DFT results

| compound | space group | system | functional | remark | result |
|---|---|---|---|---|---|
| an isolated pair of neutral Be and Rb atoms | - | lowest electronic state found, spin-unrestricted | scalar-relativistic PBE0 | unlike r2SCAN's | net number of unpaired spins (0.8 Å apart) 1; net number of unpaired spins (1.1 Å apart) 1; net number of unpaired spins (1.8 Å apart) 1 |
| wurtzite GaN | P63mc | Nb on Ga's site | r²SCAN with HSE06 band edges | less sure for a partly filled d or f shell; the host's gap may be too narrow | transition level above valence band (+2/+1) 2.47 eV; transition level below conduction band (+2/+1) 0.75 eV; transition level above valence band (+1/0) 3.09 eV; transition level below conduction band (+1/0) 0.12 eV |
| CO adsorbed on the Ru(0001) surface | - | - | rev-vdW-DF2 | - | zero-point energy change on adsorption 0.07 eV; net Bader charge on the adsorbate -0.24 e; work function change on adsorption (one adsorbate per 1.02 nm²) 0.19 eV; highest harmonic wavenumber of the adsorbate 1955 cm-1 |
| hybrid organosilica glass (SiCOH) with CH2 substituted for one in four bridging oxygens (simulation cell Si32C16O48H32) | - | one Kr atom, migration saddle point at a single cell's bottleneck, within a ring of 11 Si, 3 C and 8 O, nearest atom of the unperturbed glass 0.95 Å from the center, Kr–H the shortest contact at 2.43 Å | r²SCAN+rVV10 | the glass is a bond-switching model | harmonic wavenumber of the guest with the glass held still (highest mode) 160 cm-1; harmonic wavenumber of the guest with the glass held still (2nd highest mode) 130 cm-1 |
| hydroxylated wurtzite ZnO(0001), with 5.6 bridging OH per nm², after adsorbing 5.5 HCl per nm² | - | reaction HCl(g) → HCl(surface, split or whole), 1.08 nm² cell | (RPA+rSE)@PBEsol//r²SCAN+rVV10 | not checked against measurements; a rebuilt layer, which a real surface needn't reach; the polar slab has an unscreened field | mean reaction energy (from zero up to this coverage) -1.80 eV |
| clean Rh(111) | - | C atom (bonded to 3 H and C) of intact adsorbed EtCOOH, 1.01 nm⁻² coverage | RPBE ΔSCF on r²SCAN+rVV10 geometries | its lab check passed, but had no case like this; the hole is probably overscreened in this small cell; a charge-transfer final state, so the main line may lie higher | core-level C 1s binding energy (from the Fermi level, calibrated to one measured line) 285.59 eV |
| rutile-type TiO2 with 1 Hf substituted for Ti per 8 formula units | - | commensurately strained (101) thin film on MoO2, film space group P1, in the ideal rutile frame | LDA | not checked against measurements; for one orientation of the dopants | lattice constant a 4.595 Å; lattice constant b 4.814 Å; lattice constant c 2.931 Å; volume per formula unit 32.40 Å³; largest deviation of a cell angle from 90° 2.3 degrees |
| aqueous cleavage of the Sn-O bond of Sn(OH)3-OIn(OH)2(H2O) (a cluster model of an oxide of In, Ga, Zn or Sn, such as IGZO or ITO) by H2O2 (keeping its O-O bond) | - | extra explicit waters: 3, etchant: 1 M, path: new group binds to the metal first | LC-ωPBE-D3(BJ)/SMD//B3LYP-D4 | this method missed its lab check; the change with temperature is unreliable; the metal has fewer neighbors than in many solids, so may react far more easily than its film; the metal may hold too few waters; ωB97M-V's barriers on metals are below measured ones; forms with a further bridge, which can be much lower, were left out | log10 of the Eyring rate per bond in s⁻¹ (80 °C, 1 mol/L of etchant) 6.0 |
| Nb/N co-doped SrTiO3 perovskite (1 Nb replacing Ti and 1 N replacing O per 4 f.u.) | - | most favorable arrangement found, cell and ions relaxed, space group P4, referred to pseudo-cubic axes a ≤ b ≤ c | r²SCAN+rVV10 | not checked against measurements; functionals disagree on whether it's polar; the cell is polar, so this may be a frozen ferroelectric's response; omits the quantum motion that keeps real SrTiO3 non-polar; includes local shifts around the defects | ionic polarization from formal charges 20.6 μC/cm² |
| α-Al2O3 | R-3c | Ir on the Al site, μ_tot(q = +1) = 1 μB, μ_tot(q = 0) = 0 μB | HISS | such values missed their lab check | emission width at 0 K (electron capture at charge +1) 0.74 eV; emission width at 0 K (hole capture at charge 0) 0.73 eV |
| amorphous phase of InGaZnO4 (3 K/ps quench) | - | O atom (bonded to 2 In and 2 Zn at 2.03 to 2.39 Å), melt-quench model no. 8, without defects | HSE06 on r²SCAN geometries | such values missed their lab check; a learned potential made the glass | quadrupole coupling C_Q of ¹⁷O 2.38 MHz |
| the gas-phase reaction Co(vtms)(CO)2(NO) → Co(vtms)(CO)(NO) + CO | - | vtms: vinyltrimethylsilane | PBE0-D3(BJ) | - | Co-C distance to the leaving ligand in the reactant 1.786 Å; total Wiberg-Mayer bond order to the leaving ligand 0.71; relaxed force constant of the bond that breaks 242 N/m; Bader charge on the leaving ligand in the reactant -0.16 e; electronic dissociation energy to unrelaxed fragments 173 kJ/mol |
| β-Si3N4 | P63/m | P on the Si site adjacent to interstitial H, charge -2, C1 symmetry, atom: the defect's H, with 1 N as neighbours | r2SCAN | - | on-site force constant (stiffest axis, with all other atoms held) 38.3 eV/Å²; on-site force constant (middle axis, with all other atoms held) 4.69 eV/Å²; on-site force constant (softest axis, with all other atoms held) 1.59 eV/Å²; harmonic zero-point energy with H less that with D 88 meV |
| Ru2Al3 | I4/mmm | - | r²SCAN+rVV10//rev-vdW-DF2 | not checked against measurements | harmonic free energy of formation at 200 °C -0.731 eV/atom; harmonic free energy of formation at 300 °C -0.727 eV/atom; harmonic free energy of formation at 400 °C -0.722 eV/atom |
| the reaction CHCHCCCHCHC* → CCHCHC* + CHCHC* on Ir(211) | - | - | RPBE//rev-vdW-DF2 | - | activation barrier from the adsorbed reactant 1.40 eV |
| V_O-2H complex in a-InGaZnO with In:Ga:Zn = 1:2:1 | - | Fermi level at the CB minimum, reservoirs ½O2 and ½H2 | HISS | a learned potential made the glass; not checked against measurements | standard deviation over sites of the formation energy (charge +2) 0.31 eV; standard deviation over sites of the formation energy (charge 0) 0.32 eV |
| amorphous WO3 with 4.1 × 10¹⁴ OH/cm² (model of W native oxide) | - | reaction BuPO3H2 → O2P(OH)Bu* + H* (by O-H scission; BuPO3H2 = butylphosphonic acid), 1.46 nm² supercell, gas pressure 10 Pa | transition-state theory on HSE06-D3(BJ)//r²SCAN+rVV10 | r2SCAN+rVV10 missed its lab check on sticking probabilities; a lower path may exist; one patch of a glass that a learned potential made; with estimated vibrations | log10 of the rate constant of the reaction from the adsorbed state in s⁻¹ (250 °C) 8.2 |
| gaseous Hf(OtBu)4 | - | name: tetrakis(tert-butoxo)hafnium | binary-encounter-Bethe (BEB) theory on Hartree-Fock orbitals with an ωB97M-V threshold | not checked against measurements; Hartree-Fock's electronic state may differ from DFT's | electron-impact ionization rate coefficient (Maxwellian electrons, kT = 2 eV) 7.8e-16 m³/s; electron-impact ionization rate coefficient (Maxwellian electrons, kT = 3 eV) 7.2e-15 m³/s; electron-impact ionization rate coefficient (Maxwellian electrons, kT = 5 eV) 5.3e-14 m³/s; electron-impact ionization rate coefficient (Maxwellian electrons, kT = 10 eV) 3.1e-13 m³/s |
| the gas-phase dissociative ionization e⁻ + GaH3(PH3) → GaH3 + PH3⁺ + 2 e⁻ | - | - | B2GP-PLYP-D3(BJ)//ωB97X-D3(BJ) | not checked against measurements | thermochemical threshold energy at 0 K 10.20 eV |
| PF3⁻ formation from gaseous RuH(PF3) by electron-induced ion-pair dissociation, leaving RuH⁺ | - | - | ωB97M-V//ωB97X-D3(BJ) | not checked against measurements; a ground state's spin is unsure | thermochemical threshold energy at 0 K 10.52 eV |
| a-InGaZnO (In:Ga:Zn = 2:1:2) | - | O atom (bonded to 3 In; 3.43 Å from the defect) at an O vacancy (charge 0; the missing O was bonded to 1 In, 1 Ga and 1 Zn; nearest metals Ga at 1.5 Å, Zn at 1.6 Å, In at 2.2 Å, Zn at 3.3 Å and Zn at 3.4 Å) | r2SCAN | not checked against measurements; a learned potential made the glass; with the core hole its sign may differ | initial-state O 1s binding-energy shift (relative to its element's mean in the defect-free film) -0.59 eV; initial-state O 1s binding-energy shift (relative to the same atom without the defect) 0.10 eV |
| neutral Cl atom interacting with a neutral Y atom in vacuum | - | lowest electronic state found, head-on collision, vs. center-of-mass energy | scalar-relativistic ωB97M-V | not checked against measurements | distance of closest approach (at 1 eV) 1.766 Å; distance of closest approach (at 3 eV) 1.707 Å; distance of closest approach (at 10 eV) 1.564 Å; distance of closest approach (at 30 eV) 1.351 Å; distance of closest approach (at 100 eV) 1.057 Å; distance of closest approach (at 300 eV) 0.795 Å |
| a-InGaZnO (In:Ga:Zn = 1:3:2) | - | Ga atom (bonded to 4 O; 3.27 Å from the defect) at interstitial H (charge +1; as a hydroxyl; nearest metals Ga at 2.5 Å, In at 2.6 Å, Zn at 2.7 Å, Ga at 2.9 Å and Ga at 3.3 Å) | HSE06 on r²SCAN geometries | such values missed their lab check; a learned potential made the glass | quadrupole coupling C_Q of ⁷¹Ga 17.9 MHz |
| third transition state for Ga–P bond cleavage in GaCl2(H2O)-PH2 (GaP cluster model) by HF in water | - | 3 further explicit waters, etchant at 1 mol/L, a path on which the metal first binds the new group; at this point: Ga-P breaks | ωB97M-V/SMD//B3LYP-D4 | - | Ga-P Wiberg bond order (bond to the leaving group) 0.21; intrinsic atomic orbital charge on the central Ga 1.03 e; intrinsic atomic orbital charge on the leaving P 0.13 e |